First-principles data

With PBE, we obtain for Pt2GeSi [Pmc21] a d_max from Pt to its first coordination shell of 2.991 Å.